DFT results

LuSi$_{3}$O in #164 by r2SCAN+rVV10 -> E$_{f}$ -1.4 eV per atom
Sr$_{2}$Fe$_{2}$O$_{5}$ in #46 by r2SCAN -> bulk modulus K 128 GPa
BiInSe$_{2}$ in #166 by HSE06 -> volumetric mass density 6.89 g/cm3, ΔE vs. competing phases 114 meV/atom
ordered Ge$_{0.75}$Si$_{0.25}$S$_{2}$ in #115 by HSE06 -> calculated minimum direct energy gap 2.67 eV, calculated E$_{gap}$ with SO coupling 2.43 eV
MgAu$_{2}$O$_{4}$ in #88 by HSE06 -> E$_{f}$ -0.8 eV per atom
RaHg in #63 by r2SCAN with the coupling to phonons -> electronic specific heat coefficient γ calculated with r2SCAN 5.27 mJ/(mol K²)
Al$_{4}$As$_{2}$S$_{3}$ in #36 by r2SCAN+rVV10 -> magnetic moment 0.0 Bohr magnetons per atom
radium bromide (RaBr$_{2}$) in #225 by r2SCAN -> calculated band gap E$_{g}$ 4.9 eV
Ti$_{4}$CN$_{3}$ in #166 by r2SCAN -> shear modulus μ 206 GPa, Young's modulus of elasticity 499 GPa
Ga$_{2}$SnS$_{3}$ in #156 by HSE06 -> calculated minimum direct energy gap 2.45 eV, calculated E$_{gap}$ with SO coupling 1.95 eV
lithium cyanamide (Li$_{2}$CN$_{2}$) in #139 by r2SCAN -> E$_{f}$ -0.8 eV per atom
Rb$_{3}$Cu$_{2}$ZnF$_{9}$ in #63 by r2SCAN -> largest site-resolved magnetic moment 0.73 μB, magnetisation μ$_{0M}$ 0.00 T, FM stabilisation energy against the most favourable competing order -30 meV per magnetic atom